We ran DFT (r2SCAN) on L21 ZrCo2Ga (biaxially strained by +1% in the (001) plane) and found that its magnetization M is 0.26 μ_B/atom.
When HfMnAu6 (C2/m) is calculated with OFR2, the magnetization M is 0.55 μ_B/atom.
When Ba2Fe2OSe2Br2 (I4/mmm) is calculated with hybrid DFT (HSE06), the magnetization M is 0.89 μ_B/atom.
We ran DFT (LDA) on Co2Cu7Sn3 (P3m1) and found that its magnetization M is 0.04 μ_B/atom.
We ran DFT (r2SCAN) on MnRuSi2 (P2_1) (fixed MnFeSi2 cell) and found that its magnetization M is 0.25 μ_B/atom.
We ran LAK on Nb2RuIrO8 (Imm2) and found that its magnetization M is 0.08 μ_B/atom.
When Co3Ni (R-3m) is calculated with DFT-PBEsol, the magnetization M is 1.41 μ_B/atom.
When Pd3Co7 (C2/m) is calculated with DFT-PBEsol, the magnetization M is 1.33 μ_B/atom.